rhombohedral InRb₂CsI₆ (R3) / rev-vdW-DF2 / E_form -1.39 eV atom⁻¹
trigonal Sn₂GeSSe₅ (P3m1) / DFT (LDA) (remark: doubtful: it includes the strain energy of another functional's geometry) / E_form -0.26 eV atom⁻¹
BaTa2O6 (P4/mmm) / SOGGA / E_form -3.01 eV atom⁻¹
rhombohedral La₄Sr₃O₉ (R32) / DFT (LDA) (remark: doubtful: it includes the strain energy of another functional's geometry) / E_form -3.39 eV atom⁻¹
PbSi4GeC4 (Cm) / r²SCAN+SOC (remark: doubtful: it includes the strain energy of another functional's geometry) / E_form 0.29 eV atom⁻¹
tetragonal TiZrCl₄F₂ (I4/mmm) / DFT (r2SCAN) / E_form -2.51 eV atom⁻¹
Au4CuAl (Cmmm) / optB86b-vdW (remark: doubtful: it includes the strain energy of another functional's geometry) / E_form -0.21 eV atom⁻¹
MnCo5P (P4/mmm) / MACE-MPA-0 (machine-learned potential) / E_form -0.14 eV atom⁻¹
rhombohedral Cd₄MgS₂Se₃ (R3m) / PET-MAD-S 1.6+D3(BJ) (machine-learned potential) / E_form -0.94 eV atom⁻¹
monoclinic AgHf (P2₁/m) / DFT (r2SCAN) / E_form 0.10 eV atom⁻¹
rhombohedral ordered HgSe₀.₆Te₀.₄ (R3m) / DFT (PBEsol) / E_form -0.17 eV atom⁻¹
tetragonal In₂TiSc₅N₂ (I4/mmm) / optPBE-vdW / E_form -1.12 eV atom⁻¹
trigonal Al₂BaSi₂O₈ (P3̄) / AM05 / E_form -2.92 eV atom⁻¹; vs experiment: Al2BaSi2O8 (phase not stated): formation enthalpy = -4222.1 kJ/mol (298 K)
rhombohedral Zn₂Cd₃STe₄ (R3m) / DFT (r2SCAN) / E_form -0.60 eV atom⁻¹
Ga2AlN2As (P3m1) / RPA@r²SCAN / E_form -0.43 eV atom⁻¹
trigonal CGe₆Si (P3m1) / mBEEF (remark: doubtful: it includes the strain energy of another functional's geometry) / E_form 0.31 eV atom⁻¹
orthorhombic HfSc₂C₂ (Immm) / OFR2 / E_form -0.74 eV atom⁻¹
rhombohedral Li₂KP (R3̄m) / DFT (PBEsol) / E_form -0.55 eV atom⁻¹
orthorhombic SnCdPAs (I2₁2₁2₁) / DFT (r2SCAN) / E_form -0.18 eV atom⁻¹
hexagonal ZnGaZr₆ (P6̄m2) / LAK (remark: doubtful: it includes the strain energy of another functional's geometry) / E_form -0.16 eV atom⁻¹
W2IrNi (Pmm2) / optB88-vdW / E_form -0.13 eV atom⁻¹
tetragonal MgCs₂Cl₄ (I4/mmm) / DFT (PBEsol) / E_form -2.03 eV atom⁻¹
Cu5InP (P4/mmm) / DFT (PBEsol) / E_form -0.03 eV atom⁻¹
LaNb2Ru3 (P4/mmm) / vdW-DF3-opt2 (remark: doubtful: it includes the strain energy of another functional's geometry) / E_form -0.22 eV atom⁻¹
tetragonal Zn₂Nb (I4/mmm) / r²SCAN+rVV10 / E_form -0.14 eV atom⁻¹
Ta3Nb2 (R-3m) / PET-OMat-S (machine-learned potential) / E_form 0.00 eV atom⁻¹
CaCu2 (Imma) / DFT (PBEsol) / E_form -0.08 eV atom⁻¹
tetragonal In₂Ti₆N (P4/mmm) / rev-vdW-DF2 (remark: doubtful: it includes the strain energy of another functional's geometry) / E_form -0.59 eV atom⁻¹
trigonal Zn₂Cd₂STe₃ (P3m1) / AM05 / E_form -0.30 eV atom⁻¹
orthorhombic NbTaLi₂O₆ (Imm2) / hybrid DFT (HSE06) / E_form -2.64 eV atom⁻¹
orthorhombic Li₂GeSe₂Te (Imm2) / DFT (PBEsol) / E_form -0.68 eV atom⁻¹
Pb3Sc4O9 (R-3) / r²SCAN+rVV10 / E_form -2.82 eV atom⁻¹